First-principles data

Within r²SCAN, a Zn atom (neighbours O at 1.92, 2.00, 2.14 and 2.41 Å; H at 1.61 Å; nearest metal Zn at 2.92 Å; 1.61 Å from the defect) at interstitial H (charge -1; as H on metal; nearest metals Zn at 1.6 Å, Zn at 1.6 Å, Zn at 2.8 Å, Zn at 2.9 Å and Zn at 3.2 Å) in amorphous Ga-Zn mixed oxide with a molar Ga-to-Zn ratio of 1:5 (remark: such values missed their lab check; a learned potential made the glass; usually not the lowest form at this charge; includes a lasting rearrangement of the glass) is found to have a C_Q(⁶⁷Zn) of -19.8 MHz and an asymmetry ηQ of the quadrupole coupling tensor of 0.60.
Within HSE06 on r2SCAN geometries, a Zn atom (bonded to 4 O; 3.42 Å from the defect) at an O vacancy (charge +2; the missing O was bonded to 4 Zn; nearest metals Zn at 1.9 Å, Zn at 2.0 Å, Zn at 2.1 Å, Zn at 2.9 Å and Zn at 3.3 Å) in amorphous In-Zn oxide (In:Zn = 1:5) (remark: such values missed their lab check; a learned potential made the glass) is found to have a C_Q(⁶⁷Zn) of 12.5 MHz.